{"formula": "LiFeMn2O6", "sg": "R3", "xc": "DFT-r2SCAN", "remark": "doubtful: it includes the strain energy of another functional's geometry", "energy of formation [eV/atom]": -2.01}